First-principles data

1. the first transition state in the aqueous cleavage of the Si-O bond of SiF3-OSi(OH)3 (a cluster model of SiO2) by water, no further explicit waters, etchant at 1 mol/L, associative path; at this point: Si-O forms: ωB97M-V/SMD//B3LYP-D4 Si-O WBO (bond to leaving group) 0.74, IAO atomic charge at the Si centre 2.09 e, q_IAO(leaving O) -1.02 e, Wiberg bond index (WBI) for the incipient Si–O bond 0.23